Calculated properties

surface reaction H₂O₂(ads) → 2 OH(ads) on Ir(111) with 1.9 EtCp per nm² coadsorbed, 1.61 nm² cell by rev-vdW-DF2 => length of the breaking O-O bond at the TS 1.60 angstrom, magnitude of the imaginary vibrational wavenumber at the saddle point, slab kept rigid 338 1/cm, net Bader charge on the adsorbate in the activated complex -0.16 e, change in forward activation energy on including zero-point energy -0.03 eV
the reaction O2* → 2 O* on Rh(111) precovered with 9.9 CO per nm², 1.01 nm² cell by rev-vdW-DF2 => length of the breaking O-O bond at the TS 1.71 angstrom, magnitude of the imaginary vibrational wavenumber at the saddle point, slab kept rigid 395 1/cm, net Bader charge on the adsorbate in the activated complex -0.85 e, change in forward activation energy on including zero-point energy -0.03 eV